[r²SCAN+U] CuMnAu2O6 in C2/c: average Cu Bader charge = 1.25 e, average Mn Bader charge = 2.00 e, average Au Bader charge = 1.23 e, average O Bader charge = -0.95 e
[DFT-r2SCAN] Y3OsO7 in C2221: average Y Bader charge = 2.26 e, average Os Bader charge = 2.39 e, average O Bader charge = -1.31 e
[r²SCAN+rVV10] rhombohedral Li3Y3TiTe8 in R-3m: average Li Bader charge = 0.90 e, average Y Bader charge = 1.85 e, average Ti Bader charge = 1.59 e, average Te Bader charge = -1.23 e
[DFT-r2SCAN] rhombohedral BaPdPtAl in R3m: average Ba Bader charge = 1.27 e, average Pd Bader charge = -1.09 e, average Pt Bader charge = -1.88 e, average Al Bader charge = 1.70 e
[r²SCAN+rVV10] N3H13S2O8 in C2/c: average N Bader charge = -1.17 e, average H Bader charge = 0.52 e, average S Bader charge = 4.05 e, average O Bader charge = -1.41 e
[DFT-r2SCAN] Cs2KLuF6 in Fm-3m: average Cs Bader charge = 0.92 e, average K Bader charge = 0.89 e, average Lu Bader charge = 2.32 e, average F Bader charge = -0.84 e
[DFT-r2SCAN] Sc2Pt4GaSn in Amm2: average Sc Bader charge = 1.71 e, average Pt Bader charge = -1.14 e, average Ga Bader charge = 0.54 e, average Sn Bader charge = 0.59 e
[DFT-r2SCAN] orthorhombic YSc5Ni2 in Cmcm: average Y Bader charge = 1.31 e, average Sc Bader charge = 0.77 e, average Ni Bader charge = -2.58 e
[r²SCAN+rVV10] C8H14F2O5 in P-1: average C Bader charge = 0.60 e, average H Bader charge = 0.17 e, average O Bader charge = -1.17 e, average F Bader charge = -0.68 e
[DFT-r2SCAN] orthorhombic TiNb6Mo in Cmmm: average Ti Bader charge = 0.95 e, average Nb Bader charge = -0.01 e, average Mo Bader charge = -0.87 e
[DFT-r2SCAN] orthorhombic YFe2AlC in Cmcm: average Y Bader charge = 1.80 e, average Fe Bader charge = -0.65 e, average Al Bader charge = 1.04 e, average C Bader charge = -1.54 e
[DFT-r2SCAN] monoclinic YBiO3 in C2/m: average Y Bader charge = 2.21 e, average Bi Bader charge = 1.87 e, average O Bader charge = -1.36 e
[DFT-r2SCAN] tetragonal TiFe4Si2 in P42/mnm: average Ti Bader charge = 1.43 e, average Fe Bader charge = -0.06 e, average Si Bader charge = -0.60 e
[DFT-r2SCAN] hexagonal LaMgAl in P63mc: average La Bader charge = 1.17 e, average Mg Bader charge = 1.21 e, average Al Bader charge = -2.38 e
[r²SCAN+rVV10] rhombohedral Na2TiCl6 in R-3: average Na Bader charge = 0.89 e, average Ti Bader charge = 2.12 e, average Cl Bader charge = -0.65 e
[r²SCAN+rVV10] monoclinic Y6Ge2SiTe3 in C2/m: average Y Bader charge = 1.73 e, average Ge Bader charge = -2.08 e, average Si Bader charge = -2.10 e, average Te Bader charge = -1.39 e
[DFT-r2SCAN] monoclinic Fe2Ni2Pd2Pt in C2/m: average Fe Bader charge = 0.74 e, average Ni Bader charge = 0.05 e, average Pd Bader charge = -0.39 e, average Pt Bader charge = -0.81 e
[r²SCAN+rVV10] monoclinic C14H8N6Ni2 in C2/c: average Ni Bader charge = 1.06 e, average C Bader charge = 0.39 e, average N Bader charge = -1.39 e, average H Bader charge = 0.10 e
[DFT-r2SCAN] orthorhombic Ca3Au4Ga4 in Immm: average Ca Bader charge = 1.44 e, average Au Bader charge = -1.07 e, average Ga Bader charge = -0.01 e
[DFT-r2SCAN] cubic Ta2MoCo in Fm-3m: average Ta Bader charge = 0.79 e, average Mo Bader charge = -0.86 e, average Co Bader charge = -0.72 e
[r²SCAN+U] trigonal TlMnPuBr6 in P-31c: average Tl Bader charge = 0.75 e, average Mn Bader charge = 1.37 e, average Pu Bader charge = 1.96 e, average Br Bader charge = -0.68 e
[DFT-r2SCAN] tetragonal MgAu2Al in P4/mmm: average Mg Bader charge = 1.63 e, average Au Bader charge = -1.75 e, average Al Bader charge = 1.87 e
[r²SCAN+rVV10] triclinic KTlGeTe3 in P-1: average K Bader charge = 0.81 e, average Tl Bader charge = 0.42 e, average Ge Bader charge = 0.43 e, average Te Bader charge = -0.55 e
[r²SCAN+rVV10] monoclinic C12H15NO8S in P21: average C Bader charge = 0.54 e, average H Bader charge = 0.07 e, average O Bader charge = -1.20 e, average N Bader charge = -1.22 e, average S Bader charge = 3.22 e
[DFT-r2SCAN] tetragonal Pa2CoC2 in I4/mmm: average Pa Bader charge = 1.92 e, average Co Bader charge = -0.34 e, average C Bader charge = -1.75 e
[r²SCAN+U+rVV10] triclinic CuV2F12 in P-1: average Cu Bader charge = 1.51 e, average V Bader charge = 2.65 e, average F Bader charge = -0.57 e
[DFT-r2SCAN] trigonal V2Mo6Cr in P-3m1: average V Bader charge = 0.62 e, average Mo Bader charge = -0.25 e, average Cr Bader charge = 0.23 e
[r²SCAN+rVV10] tetragonal Y2Bi in I4/mmm: average Y Bader charge = 1.07 e, average Bi Bader charge = -2.13 e
[r²SCAN+rVV10] triclinic C19H20Ru in P-1: average Ru Bader charge = 0.68 e, average C Bader charge = -0.06 e, average H Bader charge = 0.02 e
[DFT-r2SCAN] tetragonal Sr4PtAg in P4/mmm: average Sr Bader charge = 1.17 e, average Pt Bader charge = -2.56 e, average Ag Bader charge = -2.14 e
[DFT-r2SCAN] LaPt3Ge2 in C2/m: average La Bader charge = 1.67 e, average Pt Bader charge = -0.78 e, average Ge Bader charge = 0.33 e
[DFT-r2SCAN] monoclinic Ti2TaNb8 in C2/m: average Ti Bader charge = 0.89 e, average Ta Bader charge = -0.29 e, average Nb Bader charge = -0.19 e